According to r2SCAN+SOC, trigonal Ni2PtAl3 in P3m1 ((10-10) in-plane biaxial strain of +1%, no out-of-plane cell relaxation) has an electronic density of states near the Fermi level (within about 0.2 eV) of 0.471 states/eV per atom.
According to rev-vdW-DF2, monoclinic AgNCO in P2_1/m has an enthalpy of formation of -0.3 eV atom⁻¹. Experimentally, it has a formation enthalpy of -88.3 kJ/mol (298.15 K).
At the PET-MAD-S 1.6 (machine-learned potential) level, tetragonal Ta3NbRu4 in I4/mmm (-1.6% uniaxial deformation along [110]) shows a V/N of 16 A^3/atom.
At the r²SCAN level, monoclinic Mo3Ag4Cu in P2/m shows an electronic density of states near the Fermi level (within about 0.2 eV) of 0.751 states/eV per atom.
At the r²SCAN level, tetragonal hafnium zirconate in P-4m2 (biaxial ε∥ = +2.4%, (001) plane) shows a CBM effective mass of 0.84 m₀.
At the r²SCAN level, tetragonal BaCoGa6 in P4/mmm (external pressure of 10 GPa) shows a calculated band gap of 0.0 eV.
At the N12 level, monoclinic Nb3VCo2Si4 in C2 shows an electronic density of states near the Fermi level (within about 0.2 eV) of 0.699 states/eV per atom.
According to r²SCAN, monoclinic Pb2YNbO6 in C2/m has a strong-absorption onset (α = 10 μm⁻¹) of 3.585 eV, a R at 589 nm of 20.04 %, a refractive index n (λ = 589 nm) of 2.621, an optical extinction coefficient at a wavelength of 589 nm of 0.000, a refractive index n (λ = 193 nm) of 2.126 and an optical extinction coefficient at a wavelength of 193 nm of 1.676.
At the HLE17 level, monoclinic C28H22O2S4 in P2_1/c (external pressure of 1.5 GPa) shows a calculated band gap of 1.2 eV.
At the r²SCAN level, delafossite AgScO2 in R-3m shows a hole effective mass (harmonic mean over directions) of 0.723 m₀, a GH of 39.66 GPa, a VRH Young's modulus of 108.5 GPa, an elastic stiffness constant C11 of 217.2 GPa and an elastic stiffness constant C12 of 69.25 GPa.
At the HSE06+D3(BJ) level, CdGeO3 in R-3c (at 5 GPa) shows a calculated direct gap Eg,dir of 3.092 eV.
At the MS-B86bl level, tetragonal Pd5AuIn4 in P4/mmm ((100) in-plane biaxial strain of +3%, no out-of-plane cell relaxation) shows an electronic density of states near the Fermi level (within about 0.2 eV) of 0.371 states/eV per atom.
According to PBEsol, tetragonal U2RuGa8 in P4/mmm (remark: not the ground state) has an electronic density of states near the Fermi level (within about 0.4 eV) of 1.163 states/eV per atom and a DOS spin polarization near EF of 34.17 %.
At the r²SCAN level, SmCo3B2 in P6/mmm shows a magnetization M of 1.0 Bohr magnetons per atom. Measurements on it find a saturation moment per atom of 0.0297 μB.
According to optB86b-vdW, tetragonal HgAt2 in I-42d (remark: doubtful: it includes the strain energy of another functional's geometry) has an enthalpy of formation of -0.3 eV atom⁻¹.
According to mTASK, trigonal MgCdSeTe in P3m1 has a calculated direct gap Eg,dir of 2.491 eV.
At the r²SCAN level, trigonal BeCd5O6 in P3m1 shows an enthalpy of formation of -1.3 eV atom⁻¹.
According to MACE-MPA-0 (machine-learned potential), MgCdZn4O6 in Cm has an enthalpy of formation of -1.7 eV atom⁻¹.
According to r²SCAN, monoclinic Ga2Si2O7 in C2/m has a hole effective mass (harmonic mean over directions) of 1.621 m₀.
At the r²SCAN level, Ni3CuSn3 in Cm shows a V/N of 16 A^3/atom.
According to SevenNet-l3i5 (machine-learned potential), tetragonal Sr2RuSnO6 in P4/mmm has a lowest optical phonon frequency at Γ (imaginary shown as negative) of 33.01 cm^-1.
At the PBEsol level, zinc-blende CdSe in F-43m (+2.25% uniaxial strain along [111]) shows a hole effective mass (harmonic mean over directions) of 0.130 m₀, an energy difference ΔE with respect to the unstrained lattice of 2.569 meV atom⁻¹ and a uniaxial stress (tension positive) of 1.388 GPa. Experiment gives unstrained CdSe (P63mc) a hole mass of 0.6 m_e.
At the vdW-DF-cx level, cubic La3RuPb in Pm-3m shows an enthalpy of formation of -0.4 eV atom⁻¹.
At the PET-MAD-S 1.6+D3(BJ) (machine-learned potential) level, triclinic C12H16NiO2S8 in P-1 shows a lowest optical phonon frequency at Γ (imaginary shown as negative) of -118.9 cm^-1.